{"compound": "Ta(110)/Ca-terminated orthorhombic perovskite-type CaSnO3(010)", "method": "r2SCAN+rVV10", "remark": "this method failed its lab check", "separation work [J m-2]": 1.63, "Wad (capped at 2γ_metal) [J m-2]": 1.63, "Young contact angle θY [deg]": 115}
{"compound": "R3m MoS2(0001) grown on P4_2/nmc ZrO2(101)", "method": "r2SCAN+rVV10", "ideal work of separation (W_sep) [J m-2]": 0.36, "shortest distance across the interface [angstrom]": 2.99, "interfacial dipole shift [eV]": 0.05}